amorphous InGaZnO4, O atom (bonded to 1 In, 1 Ga and 2 Zn; to 1 In, 1 Ga and 1 Zn without the defect; 3.78 Å from the defect) at an O vacancy (charge +2; the missing O was bonded to 1 Ga and 2 Zn; nearest metals Zn at 1.9 Å, Ga at 2.1 Å, Zn at 2.6 Å, Zn at 2.8 Å and Zn at 3.3 Å) by HSE06 on r²SCAN geometries (remark: such values missed their lab check; a learned potential made the glass) → ¹⁷O quadrupolar coupling constant C_Q 3.99 MHz